reconstructed bare monoclinic HfO<sub>2</sub>(001) with O then replaced by 2 Cl at 5.7 per nm², recoil ejection of HfCl from the surface, 10.42 eV kick of the HfCl group as a whole away from the surface along its normal, attached through 2 Hf-O and 3 Hf-Cl bonds, Hf 2.26 Å below the topmost atom, 1.06 nm² cell at 0 K, one trajectory, fragment = kicked atoms with any co-departing ligands, minus dropped ones | r²SCAN molecular dynamics (remark: may be off, as the trajectory didn't conserve energy well) | fragment rise at 344.74 fs: 3.51 angstrom | fragment rise at 553.18 fs: 4.00 angstrom | fragment rise at 734.17 fs: 4.51 angstrom | fragment rise at 863.11 fs: 5.01 angstrom | fragment rise at 960.09 fs: 5.51 angstrom